Simulation summary

compound, symmetry, method, spectral reflectance R(λ) at 450 nm [%], spectral reflectance R(λ) at 550 nm [%], spectral reflectance R(λ) at 633 nm [%], spectral reflectance R(λ) at 650 nm [%]
CaNi6Sb4, P-6m2, DFT (r2SCAN), 41, 44, 46, 47
LaPd, Pnma, DFT (r2SCAN), 40, 52, 55, 54
La3Pt8Au, R3m, DFT (r2SCAN), 55, 52, 52, 53
SrTaRh2, P4/mmm, DFT (r2SCAN), 48, 48, 46, 46